First-principles data

wurtzite MgO with 5 Be for Mg in 16 formula units, single quasi-random supercell, zero stress; r2SCAN+rVV10 (remark: not checked against measurements; the wurtzite cell's phonons weren't tested); energy relative to the rock-salt phase: 18.4 meV per formula unit
wurtzite MgO with 4 Be for Mg in 16 formula units, single quasi-random supercell, zero stress; DFT (LDA) (remark: not checked against measurements; the wurtzite cell's phonons weren't tested); energy relative to the rock-salt phase: 53.1 meV per formula unit